Computed values

With r2SCAN+rVV10, we obtain for the reaction SiH2Cl2(g) → SiHCl2* + H* (dissociative adsorption) at the two atoms of one dimer (bare Si and bare Si) on clean (001)-oriented Si0.5Ge0.5 surface with a 2×1 surface unit cell (cell cross-section 2.46 nm² parallel to the surface) (remark: one random arrangement of the alloy) a ZPE shift of the forward reaction barrier, from the adsorbed state of -0.02 eV, a zero-point energy correction to the transition-state energy relative to the separated reactants of -0.01 eV, a ZPE contribution to the adsorption energy of the precursor state before reaction of 0.01 eV and a zero-point correction to ΔE_rxn, from the separated reactants to the product of 0.02 eV.
Calculations on the reaction SiCl2(g) + H* → SiHCl2* (insertion in a surface bond) at a surface Si atom on H-covered Si(001)-2×1, strained by +3.0% in its plane (2.51 nm² cell) with r2SCAN+rVV10 yield a ZPE shift of the forward reaction barrier, from the adsorbed state of -0.02 eV, a zero-point energy correction to the transition-state energy relative to the separated reactants of -0.01 eV, a ZPE contribution to the adsorption energy of the precursor state before reaction of 0.01 eV and a zero-point correction to ΔE_rxn, from the separated reactants to the product of 0.07 eV.
With r2SCAN+rVV10, we obtain for the reaction Hf(NEtMe)4 → Hf(NEtMe)3* + NEtMe* (dissociative adsorption) on bare HfO2(-111) in the monoclinic phase (cell cross-section 1.31 nm² parallel to the surface) (remark: a more strongly bound state lies off this path; crowded by its periodic images; the saddle covers only a later part of the step) a ZPE shift of the forward reaction barrier, from the adsorbed state of -0.01 eV.
Calculations on the reaction SiH2* → SiH* + H* (decomposition of an adsorbed fragment; the group's H moves to a surface Ge atom that is bonded to its site) bridging neighbouring atoms of two dimers in one row (Ge and Ge) on otherwise clean germanium (001)-(2×1) surface (cell cross-section 2.56 nm² parallel to the surface) with r2SCAN+rVV10 yield a ZPE correction to Ea of -0.09 eV and a change in the calculated reaction energy on including ZPE of -0.03 eV.